With DFT-LDA, we obtain for a neutral oxygen vacancy (site 2 of 2) in Ag3In2BiO6 (C2/m, no. 12) (36-atom supercell, elemental reference states) (remark: doubtful: it includes the strain energy of another functional's geometry) a formation energy of 4.0 eV.

Calculations on a neutral oxygen vacancy (site 3 of 3) in Rh3IrO8 (C2/m, no. 12) (24-atom supercell, elemental reference states) with SCAN (remark: doubtful: it includes the strain energy of another functional's geometry) yield a formation energy of 3.3 eV.

With DFT (PBE), we obtain for a neutral Pb interstitial in Pb6SnSe7 (I4/mmm) (28-atom cell, from the pure elements) (remark: doubtful) a formation energy of 2.3 eV.

With DFT (PBE), we obtain for a neutral germanium vacancy (4-fold site) in ordered Ge2.5Si0.5N4 (F-43m, no. 216) (28-atom supercell, elemental reference states) a formation energy of 7.8 eV.